Within DFT-PBEsol, Co5Ti3 (space group Im-3m, cubic) is found to have a formation energy of -0.3 eV/atom.